We ran GGA-PBE on Mg2SnGeO6 (space group R3) and found that its mh* (harmonic average over directions) is 1.981 m₀.
When Sn3HfO8 (space group Pmmm) is calculated with r²SCAN, the mh* (harmonic average over directions) is 1.546 m₀.